First-principles data

Crystal, Case, Method, Remark, "Energy difference from the polar Pca2_1 phase, E − E(Pca2_1) [meV per formula unit]"
antipolar orthorhombic (Pbca) Hf0.5Zr0.5O2 with Y on 12.5% of the cation sites and F on 6.25% of the anion sites, "stress-free, one quasi-random Hf14Zr14Y4O60F4 cell", HSE06 on r2SCAN+rVV10 geometries, not checked against measurements, -5.9
"Hf0.5Zr0.5O2:Al,Gd (antipolar Pbca, Al = 6.25% of cations, Gd = 6.25% of cations, compensating V_O = 3.12% of O sites)", "zero pressure, one Hf14Zr14Al2Gd2O62 SQS", r2SCAN+rVV10, not checked against measurements, -18.1